Simulation summary

Tl3Cu5O4 [C2]; PBEsol; average distance from the Tl site to its first coordination shell: 2.675 Å
Tl2TeO3 [C2/m]; PBEsol; average distance from the Tl site to its first coordination shell: 2.786 Å
Tl2Y2S3O [Pm]; r²SCAN; average distance from the Tl site to its first coordination shell: 3.113 Å